Crystal, Symmetry, Case, Functional, Margin from the conduction edge up to the lowest empty d level by G0W0 from HSE06 [eV]
Ni2Sn3O8, "R-3m, No. 166", start: HSE06, spin-polarised G0W0@HSE06, 1.13
MgFeVO4, "Imma, No. 74", start: HSE06, spin-polarised G0W0@HSE06, 0.00
Cu2ZnMn(AsO4)2, "C2/m, No. 12", start: HSE06, spin-polarised G0W0@HSE06, 3.45
VSb2O6, "P-31m, No. 162", start: HSE06, spin-polarised G0W0@HSE06, 3.85
BaNi4O8, R-3m, -, spin-polarised G0W0@HSE06, 0.00
CuCd3O4, "P-4m2, No. 115", start: HSE06, spin-polarised G0W0@HSE06, 2.58
alpha-FeF3, -, start: HSE06, spin-polarised G0W0@HSE06, 0.00
LiFeCr4S8, P-1, start: HSE06, spin-polarised G0W0@HSE06, 0.00
orthorhombic SrCuO2, -, -, spin-polarised G0W0@HSE06, 0.00